First-principles data

low-density amorphous InGaZnO₄ (5.53 g/cm³), In atom (with a share of the trapped electrons; neighbours O at 2.15, 2.16, 2.21 and 2.23 Å; nearest metal In at 2.89 Å; 2.04 Å from the defect) at an O vacancy (charge 0; the missing O was bonded to 2 In and 1 Ga; nearest metals In at 1.9 Å, In at 2.0 Å, Ga at 2.9 Å, Zn at 3.9 Å and Zn at 4.0 Å) by HSE06 on r2SCAN geometries (remark: such values missed their lab check, which had only other elements; a learned potential made the glass) → quadrupole coupling C_Q of ¹¹⁵In 235 MHz, field-gradient asymmetry η 0.73